Simulation summary

α-quartz SiO2(0001) with a geminal silanol surface concentration of 9.7 × 10¹⁴ cm⁻², C atom (in a molecule with no bond to the surface; bonded to 3 H and C) of intact adsorbed acetic acid, coverage 0.70 per nm² by r2SCAN on r2SCAN+rVV10 geometries => net Bader charge of the carbon atom in the ground state 0.01 e, C Bader charge (core-hole state, incl. hole charge) -1.14 e, increase in the adsorbate's Bader electron population with the core hole (an overestimate of the charge transfer) 0.07